{"formula": "Y2Pd3ZnGa4", "sg": "P-4m2", "xc": "r²SCAN", "formation energy [eV per atom]": -0.8}
{"formula": "Fe₂PdPt", "sg": "No. 65", "xc": "r²SCAN", "unscreened plasma energy of free electrons [eV]": 6.36, "least unscreened plasma energy over polarisations [eV]": 6.04, "plasmonic quality −ε1/ε2 at 633 nm": 0.15, "sunlight absorbed by an opaque piece [%]": 36, "daylight through a 10 nm film [%]": 18, "width of hyperbolic range [eV]": 0.00}
{"formula": "Tl4Nb2S11", "sg": "P-1", "xc": "r²SCAN+SOC", "r2SCAN gap with the coupling [eV]": 1.29}
{"formula": "BaNi6P2", "sg": "P4/mmm", "xc": "r²SCAN", "volume [Å³ per atom]": 15}